Calculations on a strontium-on-indium substitution in zincblende InP (charge state -1) with r2SCAN meta-GGA yield a shortest Sr–P distance around Sr (×4) of 2.85 Å and a k$_{stretch}$(Sr–P) for the 4 nearest P atoms of 5.0 eV/Å².